Calculated properties

Task: estimate the r2SCAN+rVV10 result for Sr2SbI (space group R-3m, rhombohedral).
Answer: mean Bader basin volume V_Bader of Sr 21.9 Å3, mean Bader basin volume V_Bader of Sb 57.5 Å3 and mean Bader basin volume V_Bader of I 55.9 Å3

Task: estimate the r2SCAN shifted to the HSE06 gap result for Ag(AsF6)F (space group Imma).
Answer: calculated E_onset − Eg 0.00 eV, direct optical absorption onset E_onset at 10 μm⁻¹ 3.04 eV, α_dir(589 nm) 0.00 per μm and ideal solar cell efficiency for a 0.5 μm thick absorber with direct absorption only 3.4 %

Q: What does hybrid DFT (HSE06) give for NiPdTe2 (space group Immm, orthorhombic)?
A: The calculated bandgap energy is 0.00 eV.

Q: What does DFT (r2SCAN) give for V8Mo (space group I4/mmm, tetragonal)?
A: The d ln μ/d ln V of the magnetic moment μ is 16.2 and the incompressibility K is 147 GPa.